Calculated properties

Compound; Space group; Functional; QE at 850 nm [%]
TiNF; Pmmn, no. 59; a photodiode's simulation (drift-diffusion, with HSE06's gap and carriers and r²SCAN+rVV10's spectrum); 0.00